First-principles data

Calculations on the etch step (*O)(*Si)(*SiH)SiF + HF(g) + H2O(g) → (*O)(*Si)SiF2 + *SiH2 + H2O(g) (HF breaking the Si-Si dimer bond, with H2O as the proton's relay; O inserted in one of its back bonds) on Si(100) 2×1 with both atoms of every dimer bearing one H (1.18 nm² surface cell) with r²SCAN+rVV10 (remark: this method missed its lab check on barriers) yield an intrinsic activation energy (relative to the adsorbed reactant) of 1.05 eV, a transition state energy with respect to the separated reactants of 0.10 eV and a reverse activation energy from the adsorbed products of 2.28 eV. Calculations on the reaction C4H10O3P* + H2O → BuPO3H2 + OH* at a full inhibitor layer of butylphosphonic acid (bound by BuPO3H2 + OH* → PC4H10O3* + H2O; 0.7 per nm²) on methylated amorphous SiO2 with 2.8 Si-CH3/nm² and 1.4 OH/nm² (model of SiOCH) (1.45 nm² supercell) with r²SCAN+rVV10 (remark: this method missed its lab check on layers' densities and losses; one patch of a glass that a learned potential made; the products lie above the transition state; the saddle covers only an earlier part of the step; the slab may have a lower form) yield an Ea from the adsorbed state of 0.63 eV and an ETS relative to the separated reactants of 0.07 eV.